First-principles data

the second transition state in the aqueous cleavage of the Si-O bond of Si(CH3)2F-OSiH3 (a cluster model of a low-k organosilicate) by H3PO4, 3 further explicit waters, etchant at 1 mol/L, associative path; at this point: Si-O breaks and 3 H transfers by ωB97M-V/SMD//B3LYP-D4 => Si-O WBO (bond to leaving group) 0.36, IAO-derived charge of the silicon center 1.70 e, intrinsic atomic orbital (IAO) charge of the departing oxygen -0.94 e
the first intermediate in the aqueous cleavage of the Si-O bond of Si(OSiH3)2(OH)-OSiH3 (a cluster model of SiO2) by water (helped by H2SO4), 3 further explicit waters, etchant at 1 mol/L, its parts already together, associative path; at this point: adduct by ωB97M-V/SMD//B3LYP-D4 => Si-O WBO (bond to leaving group) 0.55, IAO-derived charge of the silicon center 1.88 e, intrinsic atomic orbital (IAO) charge of the departing oxygen -0.98 e
first transition state in the aqueous cleavage of the Si-O bond of Si(OH)F2-OSiH3 (a cluster model of SiO2) by HF2⁻ with NH4⁺, 3 further explicit waters, etchant at 1 mol/L, its parts already together, associative path; at this point: Si-F forms by ωB97M-V/SMD//B3LYP-D4 => Si-O WBO (bond to leaving group) 0.73, IAO-derived charge of the silicon center 2.00 e, intrinsic atomic orbital (IAO) charge of the departing oxygen -1.02 e, Wiberg bond index of the forming Si–F bond 0.23
the third transition state in the aqueous cleavage of the Si-O bond of Si(OH)F2-OH by HF2⁻, 3 further explicit waters, etchant at 1 mol/L, associative path; at this point: Si-O breaks and H transfer by ωB97M-V/SMD//B3LYP-D4 => Si-O WBO (bond to leaving group) 0.14, IAO-derived charge of the silicon center 1.98 e, intrinsic atomic orbital (IAO) charge of the departing oxygen -0.77 e
second transition state in the aqueous cleavage of the Si-O bond of Si(OH)2-O in the ring Si(OH)2O(SiH2O)2 (a cluster model of strained SiO2) by acid hydrolysis with H3O⁺, 3 further explicit waters, etchant at 1 mol/L, associative path; at this point: H transfer by ωB97M-V/SMD//B3LYP-D4 => Si-O WBO (bond to leaving group) 0.43, IAO-derived charge of the silicon center 1.89 e, intrinsic atomic orbital (IAO) charge of the departing oxygen -0.90 e
second reaction intermediate of Si-O bond breaking in the wet etching of SiO2 by aqueous HF2⁻ (cluster model Si(OSiH3)2(OH)-OSiH3), 3 further explicit waters, etchant at 1 mol/L, associative path; at this point: adduct by ωB97M-V/SMD//B3LYP-D4 => Si-O WBO (bond to leaving group) 0.39, IAO-derived charge of the silicon center 1.90 e, intrinsic atomic orbital (IAO) charge of the departing oxygen -0.87 e, Si-F Wiberg bond order (new bond) 0.50
second intermediate in the aqueous cleavage of the Si-O bond of Si(OSiH3)2F-OSiH3 (a cluster model of SiO2) by F⁻, 3 further explicit waters, etchant at 1 mol/L, associative path; at this point: adduct by ωB97M-V/SMD//B3LYP-D4 => Si-O WBO (bond to leaving group) 0.58, IAO-derived charge of the silicon center 1.89 e, intrinsic atomic orbital (IAO) charge of the departing oxygen -1.02 e
the intermediate in the aqueous cleavage of the Si-O bond of Si(OH)2F-OSi(OH)3 (a cluster model of SiO2) by OH⁻, 2 further explicit waters, etchant at 1 mol/L, associative path; at this point: adduct by ωB97M-V/SMD//B3LYP-D4 => Si-O WBO (bond to leaving group) 0.56, IAO-derived charge of the silicon center 1.91 e, intrinsic atomic orbital (IAO) charge of the departing oxygen -1.05 e
third intermediate in the aqueous cleavage of the Si-O bond of Si-OH at a corner of the cage Si4O6, whose other corners bear H (a cluster model of SiO2) by F⁻, 3 further explicit waters, etchant at 1 mol/L, associative path; at this point: adduct by ωB97M-V/SMD//B3LYP-D4 => Si-O WBO (bond to leaving group) 0.34, IAO-derived charge of the silicon center 1.84 e, intrinsic atomic orbital (IAO) charge of the departing oxygen -0.70 e, Si-F Wiberg bond order (new bond) 0.50
intermediate in the aqueous cleavage of the Si-O bond of C8H24O4Si4 (SMILES C[Si]1(C)O[Si](C)(C)O[Si:1](C)(C)[O:2][Si](C)(C)O1, between its mapped atoms) by acid hydrolysis with H3O⁺, 3 further explicit waters, etchant at 1 mol/L, associative path; at this point: adduct by ωB97M-V/SMD//B3LYP-D4 => Si-O WBO (bond to leaving group) 0.37, IAO-derived charge of the silicon center 1.63 e, intrinsic atomic orbital (IAO) charge of the departing oxygen -0.83 e
the intermediate in the aqueous cleavage of the Si-O bond of Si(OH)3-OCH3 (a cluster model of deposited SiO2) by F⁻, 3 further explicit waters, etchant at 1 mol/L, associative path; at this point: adduct by ωB97M-V/SMD//B3LYP-D4 => Si-O WBO (bond to leaving group) 0.55, IAO-derived charge of the silicon center 1.90 e, intrinsic atomic orbital (IAO) charge of the departing oxygen -0.75 e, Si-F Wiberg bond order (new bond) 0.46
reaction intermediate for Si–O bond cleavage by F⁻ in Si(OH)F2-OSiH3 (SiO2 cluster model) in aqueous solution, 1 further explicit water, etchant at 1 mol/L, associative path; at this point: adduct by ωB97M-V/SMD//B3LYP-D4 => Si-O WBO (bond to leaving group) 0.65, IAO-derived charge of the silicon center 2.00 e, intrinsic atomic orbital (IAO) charge of the departing oxygen -1.01 e
first transition state in the aqueous cleavage of the Si-O bond of Si(CH2SiH3)(OH)2-OSiH3 (a cluster model of a low-k film or a silane's monolayer) by F⁻, 3 further explicit waters, etchant at 1 mol/L, associative path; at this point: Si-F forms by ωB97M-V/SMD//B3LYP-D4 => Si-O WBO (bond to leaving group) 0.60, IAO-derived charge of the silicon center 1.80 e, intrinsic atomic orbital (IAO) charge of the departing oxygen -1.04 e, Wiberg bond index of the forming Si–F bond 0.23
the first transition state in the aqueous cleavage of the Si-O bond of SiH(OH)2-OSiH3 (a cluster model of hydrogen silsesquioxane) by HF with H3O⁺, 3 further explicit waters, etchant at 1 mol/L, its parts already together, associative path; at this point: Si-F forms and H transfer by ωB97M-V/SMD//B3LYP-D4 => Si-O WBO (bond to leaving group) 0.66, IAO-derived charge of the silicon center 1.67 e, intrinsic atomic orbital (IAO) charge of the departing oxygen -1.03 e, Wiberg bond index of the forming Si–F bond 0.20
fourth transition state in the aqueous cleavage of the Si-O bond of SiF3-OSiH3 (a cluster model of SiO2) by HO2⁻ (keeping its O-O bond), 3 further explicit waters, etchant at 1 mol/L, associative path; at this point: 3 H transfers by ωB97M-V/SMD//B3LYP-D4 => Si-O WBO (bond to leaving group) 0.49, IAO-derived charge of the silicon center 1.91 e, intrinsic atomic orbital (IAO) charge of the departing oxygen -0.99 e
first saddle point on the reaction path for Si–O bond rupture by HF in water-solvated Si(OH)3-OSiH3 (cluster model for SiO2), 6 further explicit waters, etchant at 1 mol/L, associative path; at this point: Si-F forms by ωB97M-V/SMD//B3LYP-D4 => Si-O WBO (bond to leaving group) 0.62, IAO-derived charge of the silicon center 1.90 e, intrinsic atomic orbital (IAO) charge of the departing oxygen -1.02 e, Wiberg bond index of the forming Si–F bond 0.23
transition state 2 of the Si(OH)2F-OSi(OH)3 + H2PO4⁻ reaction in aqueous solution (Si–O scission, cluster model of SiO2), 3 further explicit waters, etchant at 1 mol/L, associative path; at this point: Si-O breaks and H transfer by ωB97M-V/SMD//B3LYP-D4 => Si-O WBO (bond to leaving group) 0.39, IAO-derived charge of the silicon center 1.92 e, intrinsic atomic orbital (IAO) charge of the departing oxygen -0.91 e
second transition state in the aqueous cleavage of the Si-O bond of Si(OH)3-OSi(OH)3 (a cluster model of SiO2) by two HF, 3 further explicit waters, etchant at 1 mol/L, its parts already together, associative path; at this point: Si-O breaks and 2 H transfers by ωB97M-V/SMD//B3LYP-D4 => Si-O WBO (bond to leaving group) 0.20, IAO-derived charge of the silicon center 1.97 e, intrinsic atomic orbital (IAO) charge of the departing oxygen -0.89 e
third activated complex of the reaction in which HCl splits the silicon–oxygen bond of SiF3-OSiH3 (a cluster mimicking SiO2) in aqueous solution, 3 further explicit waters, etchant at 1 mol/L, its parts already together, associative path; at this point: Si-Cl forms and 2 H transfers by ωB97M-V/SMD//B3LYP-D4 => Si-O WBO (bond to leaving group) 0.55, IAO-derived charge of the silicon center 1.89 e, intrinsic atomic orbital (IAO) charge of the departing oxygen -0.94 e, Wiberg bond index of the forming Si–Cl bond 0.42
first transition state in the aqueous cleavage of the Si-O bond of Si(OH)3-OPO(OH)2 (a cluster model of phosphosilicate glass) by HF, 3 further explicit waters, etchant at 1 mol/L, associative path; at this point: Si-F forms and H transfer by ωB97M-V/SMD//B3LYP-D4 => Si-O WBO (bond to leaving group) 0.62, IAO-derived charge of the silicon center 1.93 e, intrinsic atomic orbital (IAO) charge of the departing oxygen -0.97 e, Wiberg bond index of the forming Si–F bond 0.24
third transition state in the aqueous cleavage of the Si-O bond of SiF2-O in the ring SiF2O(SiH2O) (a cluster model of strained SiO2) by HF2⁻, 3 further explicit waters, etchant at 1 mol/L, associative path; at this point: Si-F forms, Si-O breaks and 4 H transfers by ωB97M-V/SMD//B3LYP-D4 => Si-O WBO (bond to leaving group) 0.46, IAO-derived charge of the silicon center 1.92 e, intrinsic atomic orbital (IAO) charge of the departing oxygen -0.96 e, Wiberg bond index of the forming Si–F bond 0.21
the fifth transition state in the aqueous cleavage of the Si-O bond of Si(NHSiH3)2(OH)-OSiH3 (a cluster model of silicon oxynitride) by acid hydrolysis with H3O⁺, 3 further explicit waters, etchant at 1 mol/L, associative path; at this point: Si-O breaks by ωB97M-V/SMD//B3LYP-D4 => Si-O WBO (bond to leaving group) 0.13, IAO-derived charge of the silicon center 1.81 e, intrinsic atomic orbital (IAO) charge of the departing oxygen -0.88 e
second intermediate in the aqueous cleavage of the Si-O bond of Si(OH)3-OPO(OH)2 (a cluster model of phosphosilicate glass) by water, 3 further explicit waters, in pure water, associative path; at this point: adduct by ωB97M-V/SMD//B3LYP-D4 => Si-O WBO (bond to leaving group) 0.40, IAO-derived charge of the silicon center 1.88 e, intrinsic atomic orbital (IAO) charge of the departing oxygen -0.98 e
second transition state in the aqueous cleavage of the Si-O bond of Si(OPO(OH)2)(OSiH3)2-OSiH3 (a cluster model of SiO2) by HF with H3O⁺, 3 further explicit waters, etchant at 1 mol/L, its parts already together, associative path; at this point: H transfer by ωB97M-V/SMD//B3LYP-D4 => Si-O WBO (bond to leaving group) 0.45, IAO-derived charge of the silicon center 1.92 e, intrinsic atomic orbital (IAO) charge of the departing oxygen -0.90 e
first intermediate on the reaction profile for Si-O bond breaking in water with HF as the etchant (SiO2 represented by the Si(OH)3-OSiH3 cluster), 3 further explicit waters, etchant at 1 mol/L, associative path; at this point: adduct by ωB97M-V/SMD//B3LYP-D4 => Si-O WBO (bond to leaving group) 0.67, IAO-derived charge of the silicon center 1.91 e, intrinsic atomic orbital (IAO) charge of the departing oxygen -1.03 e, Si-F Wiberg bond order (new bond) 0.47
second transition state in the aqueous cleavage of the Si-O bond of Si(OH)2F-OSiH3 (a cluster model of SiO2) by acid hydrolysis with H3O⁺, 4 further explicit waters, etchant at 1 mol/L, associative path; at this point: H transfer by ωB97M-V/SMD//B3LYP-D4 => Si-O WBO (bond to leaving group) 0.69, IAO-derived charge of the silicon center 1.93 e, intrinsic atomic orbital (IAO) charge of the departing oxygen -1.03 e
first intermediate in the aqueous cleavage of the Si-O bond of Si(OH)3-OAs(OH)2 (a cluster model of arsenic-doped oxide) by H3PO4, 3 further explicit waters, etchant at 1 mol/L, associative path; at this point: adduct by ωB97M-V/SMD//B3LYP-D4 => Si-O WBO (bond to leaving group) 0.65, IAO-derived charge of the silicon center 1.85 e, intrinsic atomic orbital (IAO) charge of the departing oxygen -0.95 e
fourth transition state in the aqueous cleavage of the Si-O bond of Si(OH)3-OH by water, 3 further explicit waters, in pure water, associative path; at this point: Si-O breaks by ωB97M-V/SMD//B3LYP-D4 => Si-O WBO (bond to leaving group) 0.25, IAO-derived charge of the silicon center 1.90 e, intrinsic atomic orbital (IAO) charge of the departing oxygen -0.73 e
the fourth transition state in the aqueous cleavage of the Si-O bond of SiF3-OGe(OH)3 (a cluster model of SiGe's oxide) by HF, 3 further explicit waters, etchant at 1 mol/L, associative path; at this point: H transfer by ωB97M-V/SMD//B3LYP-D4 => Si-O WBO (bond to leaving group) 0.33, IAO-derived charge of the silicon center 2.00 e, intrinsic atomic orbital (IAO) charge of the departing oxygen -0.78 e
the first intermediate in the aqueous cleavage of the Si-O bond of Si(OSi(OH)3)(OH)2-OSi(OH)3 (a cluster model of SiO2) by HF with H3O⁺, 3 further explicit waters, etchant at 1 mol/L, its parts already together, associative path; at this point: adduct by ωB97M-V/SMD//B3LYP-D4 => Si-O WBO (bond to leaving group) 0.68, IAO-derived charge of the silicon center 1.94 e, intrinsic atomic orbital (IAO) charge of the departing oxygen -1.02 e, Si-F Wiberg bond order (new bond) 0.49
second transition state in the aqueous cleavage of the Si-O bond of Si(OH)2F-OSi(OH)3 (a cluster model of SiO2) by HF with HCl, 3 further explicit waters, etchant at 1 mol/L, its parts already together, associative path; at this point: H transfer by ωB97M-V/SMD//B3LYP-D4 => Si-O WBO (bond to leaving group) 0.44, IAO-derived charge of the silicon center 1.98 e, intrinsic atomic orbital (IAO) charge of the departing oxygen -0.93 e
the fourth intermediate in the aqueous cleavage of the Si-O bond of SiF3-OAs(OH)2 (a cluster model of arsenic-doped oxide) by OH⁻, 3 further explicit waters, etchant at 1 mol/L, associative path; at this point: adduct by ωB97M-V/SMD//B3LYP-D4 => Si-O WBO (bond to leaving group) 0.41, IAO-derived charge of the silicon center 1.94 e, intrinsic atomic orbital (IAO) charge of the departing oxygen -0.78 e